Computed values

- CsY2TlTe4 (P-6m2): MACE-MPA-0 (machine-learned potential) (remark: without LO-TO splitting) highest zone-center phonon frequency 191 cm⁻¹
- VSi2 (Fddd), -0.5% biaxial strain in the (100) plane: r2SCAN meta-GGA (remark: without LO-TO splitting) highest zone-center phonon frequency 489 cm⁻¹
- Sr2MnO3 (Immm): PET-OMat-S (machine-learned potential) (remark: without LO-TO splitting) highest zone-center phonon frequency 538 cm⁻¹
- SrPb2O2I2 (C2/m): optB88-vdW (remark: without LO-TO splitting) highest zone-center phonon frequency 387 cm⁻¹
- CaMgZn2Al (I-4m2), -1.5% equibiaxial strain in (001): HSE06 hybrid DFT (remark: without LO-TO splitting) highest zone-center phonon frequency 270 cm⁻¹
- laitakarite (Bi4Se3) (R-3m), +2% equibiaxial strain in (0001): GFN1-xTB (tight binding) (remark: without LO-TO splitting) highest zone-center phonon frequency 185 cm⁻¹
- SnZn4Se5 (Imm2), +1% equibiaxial strain in (001): GGA-PBEsol (remark: without LO-TO splitting) highest zone-center phonon frequency 223 cm⁻¹
- PtIr (Pmmn): GGA-PBEsol (remark: without LO-TO splitting) highest zone-center phonon frequency 200 cm⁻¹
- SnGe13 (I-4m2): PET-OMat-S (machine-learned potential) (remark: without LO-TO splitting) highest zone-center phonon frequency 272 cm⁻¹
- ScNi5 (F-43m), ε_biax = +1.6% in the (111) plane, all other strains zero: HSE06 hybrid DFT (remark: without LO-TO splitting) highest zone-center phonon frequency 374 cm⁻¹
- ordered Zr2.5Ti0.5Sn (I4/mmm), shear strain of +3% between the [001] and [110] directions: HSE06 hybrid DFT (remark: without LO-TO splitting) highest zone-center phonon frequency 201 cm⁻¹
- SrAuCuSi2 (I-4m2), under uniaxial strain of -0.8% in the [001] direction: GGA-PBEsol (remark: without LO-TO splitting) highest zone-center phonon frequency 383 cm⁻¹
- InGa4P2Sb3 (R3m), on the lattice of InGa4P2As3: GGA-PBEsol (remark: without LO-TO splitting) highest zone-center phonon frequency 408 cm⁻¹
- Sr5MgO6 (C2/m): r2SCAN+D3(BJ)-ATM (remark: without LO-TO splitting) highest zone-center phonon frequency 469 cm⁻¹
- CoI3 (R-3): vdW-DF-cx (remark: without LO-TO splitting) highest zone-center phonon frequency 243 cm⁻¹
- Zn4SeS2Te (Cm), under uniaxial strain of +3.6% in the [100] direction: HSE06 hybrid DFT (remark: without LO-TO splitting) highest zone-center phonon frequency 281 cm⁻¹
- CsInZrF6 (C2): r2SCAN meta-GGA (remark: doubtful: it relaxed to a cell whose proportions differ from the given one's by over 8%; without LO-TO splitting) highest zone-center phonon frequency 569 cm⁻¹
- Mg2Hg2SSe3 (P3m1), ε_biax = -3% in the (10-10) plane, all other strains zero: HSE06 hybrid DFT (remark: without LO-TO splitting) highest zone-center phonon frequency 373 cm⁻¹
- YVS4 (P-1): rVV10 (remark: without LO-TO splitting) highest zone-center phonon frequency 508 cm⁻¹
- LiIO3 (P63), +1.6% biaxial strain in the (0001) plane: GGA-PBEsol (remark: without LO-TO splitting) highest zone-center phonon frequency 775 cm⁻¹ [expt.: unstrained LiIO3 (P63): highest zone-centre phonon 848 cm⁻¹ (single crystal, E1 polar mode, Raman)]
- Zr2VGa3 (R-3m): GGA-PBEsol (remark: without LO-TO splitting) highest zone-center phonon frequency 366 cm⁻¹
- Sr2GeO4 (I4/mmm): PBEsol+D3(BJ)-ATM (remark: without LO-TO splitting) highest zone-center phonon frequency 633 cm⁻¹
- VNi (P4/mmm): PET-OMat-S (machine-learned potential) (remark: without LO-TO splitting) highest zone-center phonon frequency 276 cm⁻¹
- C15 TiCr2, shear strain of +3.38% between the [001] and [110] directions: r2SCAN meta-GGA (remark: without LO-TO splitting) highest zone-center phonon frequency 411 cm⁻¹